At the r2SCAN meta-GGA level, GePb₂C₂Sn [#119] shows a ρ_calc of 7.923 g/cm^3, a mean nearest-neighbour distance of 2.359 Å, a unit cell dimension a of 3.688 Å, a length of lattice vector c of 19.41 Å and an average distance from the Pb site to its 2 nearest neighbors of 2.315 Å.
At the r2SCAN meta-GGA level, wolframite-type MgWO₄ (-1.5% uniaxial deformation along [010]) shows a calculated band-gap energy of 3.7 eV. In the lab, unstrained MgWO4 (wolframite, P2/c) shows a band gap of 4.06 eV (direct, optical absorption).
According to r2SCAN meta-GGA, Ag2HgSnSe3Te [Cm] has an enthalpy of formation of -0.3 eV/atom.
According to r2SCAN meta-GGA, MgCd₂Zn₂O₅ [#1] (biaxial ε∥ = -2%, (001) plane) has a conduction-band effective mass of 0.18 m_0.
According to PET-OMAD-S (machine-learned potential), In₃Al₄AsSb₆ [#160] has an enthalpy of formation of -0.1 eV/atom.
At the PET-MAD-S 1.6+D3(BJ) (machine-learned potential) level, C5H5F3GaN [P21/c] shows a bulk modulus B0 of 14 GPa.
At the PET-OMat-S (machine-learned potential) level, TaMo₂W₃Al₂ [#5] shows an enthalpy of formation of -0.1 eV/atom.
At the DFT (PBEsol) level, Au2SnSb [Imma] shows an average volume per atom of 23 Å3/atom.
According to r2SCAN meta-GGA, TaCoS₅ [#63] has a calculated band-gap energy of 0.0 eV.
According to HSE06 hybrid DFT, MoRuIrO₆ [#156] has a largest on-site spin moment of 1.792 μ_B.
According to HSE06 hybrid DFT, Rh6NiCu [C2/m] has a density of electronic states g(E) within roughly 0.2 eV on either side of the Fermi level of 0.618 states/eV per atom, a DOS spin polarization near EF of -13.44 % and a largest on-site spin moment of 1.460 μ_B.
At the r2SCAN meta-GGA level, Ga2Al4N3As3 [Cm] (-2% uniaxial strain along [010]) shows a maximum first-shell As–neighbour separation r_max of 2.493 Å and a mean transverse strain ε_trans of 0.583 %.